First-principles data

formula & system & functional & remark & result \\
\hline
amorphous InGaZnO4 cooled from the melt at 270 K/ps & O atom (bonded to 1 Ga and 3 Zn at 1.91 to 2.12 Å), quenched, defect-free, sample ID 2 & LAK on r2SCAN geometries & such values missed their lab check; a learned potential made the glass & quadrupole coupling C_Q of ¹⁷O 2.86 MHz \\
O⁻ formation from gas-phase TaO(NH2)⁻ by neutral loss of Ta(NH2) & - & ωB97M-V//ωB97X-D3(BJ) & not checked against measurements & dissociation energy at 0 K 7.40 eV \\
reaction Ru(dmpd)* + O* → Ru* + CH3C(CH2)CHC(CH3)CH2O* on Ru(10-11) & dmpd: 2,4-dimethylpentadienyl & optB88-vdW//rev-vdW-DF2 & the same calculation in rev-vdW-DF2 missed its lab check; the saddle is only one stage's, and another may be higher; a much lower path may exist; DFT didn't follow the whole path & activation barrier from the separately adsorbed reactants 3.01 eV \\
monoclinic Ga2O3 & interstitial hydrogen complexed with a substitutional fluorine impurity at the oxygen site, charge 0, at a 3-fold site of O, C1 symmetry, atom: the defect's H, with 2 Ga as neighbours & DFT (r2SCAN) & - & bond angle Ga-H-Ga 105 degrees \\
α-AlF3(01-12) with one added AlF3 unit & reaction Al(Me2amd)* + 2 F* → AlF2(Me2amd)(g) (Me2amd = N,N'-dimethylacetamidinate) at the added Al atom (originally bonded to 5 F), 1.92 nm² cell & rev-vdW-DF2//r2SCAN+rVV10 & not checked against measurements; a state may be metastable & desorption energy of the etch product 2.52 eV \\
wurtzite ZnO & substitutional platinum impurity at the zinc site, dopant-favourable growth limit, (Δμ_Pt, Δμ_Zn) = (0, -2.18) eV with respect to the elements & r2SCAN with HSE06 band edges & not checked against measurements & formation energy with Fermi level at valence band top (charge +2) 0.43 eV; formation energy with Fermi level at valence band top (charge +1) 1.30 eV; formation energy with Fermi level at valence band top (charge 0) 3.06 eV; formation energy with Fermi level at valence band top (charge -1) 5.43 eV; formation energy with Fermi level in mid gap 2.57 eV \\
gaseous RuI(CO) & name: carbonyliodoruthenium & ωB97X-D3(BJ) & a ground state's spin is unsure & harmonic wavenumber (mode 1 of 6 in ascending order) 14 cm-1; harmonic wavenumber (mode 2 of 6 in ascending order) 216 cm-1; harmonic wavenumber (mode 3 of 6 in ascending order) 376 cm-1; harmonic wavenumber (mode 4 of 6 in ascending order) 379 cm-1; harmonic wavenumber (mode 5 of 6 in ascending order) 453 cm-1; harmonic wavenumber (mode 6 of 6 in ascending order) 2147 cm-1 \\
Ti at the coincidence interface of Cu(111) with Ru(0001) & one solute atom per 0.72 nm², matched at 13:12 surface cells, rotated by 16.1°, Ru strained by -2.7% and -2.7% & RPBE & the same calculation in r2SCAN missed its lab check; an idealized interface, with no sites tried inside the Ru; the conductor would break within itself first & Rice-Wang change in the work of separation per solute atom (negative if embrittling) (solute on the Ru fracture surface) 0.26 eV \\